First-principles data

Crystal & Space group & System & Theory & Result \\
\hline
gamma-tellurium dioxide & - & Sc interstitial defect & the study of a defect (r2SCAN, against HSE06's band edges) & ΔE$_{f}$ of the defect at midgap under optimal growth conditions for its formation 3.29 eV; energy to form the interstitial from its elemental reservoir at a mid-gap Fermi level -4.31 eV \\
GeMoO$_{2}$ & R$\bar{3}$m & (0001) surface plane & r2SCAN+rVV10 & surface formation energy 1.03 J m⁻² \\
TiNi$_{27}$Si$_{26}$ & Pm$\bar{3}$m & - & r²SCAN & density 6.58 g/cm3; energy relative to competing phases 236 meV atom⁻¹; crystal binding energy relative to isolated atoms 4.93 eV atom⁻¹; Fermi-level density of states 0.23 per eV per atom \\
Mg3Pd3Zn2 & Immm & - & r²SCAN & density 7.07 g/cm3; energy relative to competing phases 22 meV atom⁻¹; crystal binding energy relative to isolated atoms 3.11 eV atom⁻¹; Fermi-level density of states 0.24 per eV per atom \\
Ag$_{2}$GaAlSe$_{4}$ & I$\bar{4}$ & - & HSE06+D3 & calculated minimum direct band gap 1.98 eV; calculated band gap in the presence of spin-orbit coupling 1.93 eV; density 5.48 g/cm3; energy relative to competing phases 1 meV atom⁻¹ \\
hafnium monosilicide & Cmcm & (001) surface plane & r²SCAN & electron work function 3.66 eV \\
lutetium scandate & Ibca & - & G₀W₀@r2SCAN & calculated G0W0 band gap 6.31 eV \\
CeRhSb & Pnma & - & r2SCAN+rVV10 & total magnetic moment per atom 0.00 μ_B/atom \\
Al$_{5}$As$_{3}$S$_{3}$ & Pmm2 & - & HSE06 & calculated E$_{g}$ 2.31 eV \\
SrAu2GeSe4 & C2221 & - & r2SCAN+rVV10 & E$_{form}$ -0.73 eV atom⁻¹ \\
InGeSe$_{3}$ & P$\bar{3}$1m & H interstitial defect & r2SCAN+rVV10, against HSE06's band edges & deepest defect level measured from the nearest band edge 0.24 eV; donor level below the CBM 0.24 eV; acceptor level position above E$_{v}$ 1.15 eV; ΔE$_{form}$(H_i, q = +1) at the VBM 0.48 eV \\
Ir$_{7}$In & Fm$\bar{3}$m & - & r²SCAN & E$_{form}$ 0.01 eV atom⁻¹ \\
NdPt & Cmcm & - & r²SCAN & B$_{0}$ 100 GPa \\
Ti2Rh5Al & Pbam & - & GGA-PBEsol & shear modulus of elasticity 111 GPa; Young's modulus 289 GPa \\
MoGa$_{2}$ & Cmcm & substrate: Cu(001) & r²SCAN & epitaxial strain on Cu(001) (best simple match) 1.9 %; minimum coincidence cell area A$_{min}$ on Cu(001) (misfit ≤ 2%) 13 Å² \\
W$_{5}$CoB$_{18}$ & P3m1 & - & r²SCAN & density 9.00 g/cm3; energy relative to competing phases 102 meV atom⁻¹; crystal binding energy relative to isolated atoms 6.68 eV atom⁻¹; Fermi-level density of states 0.27 per eV per atom \\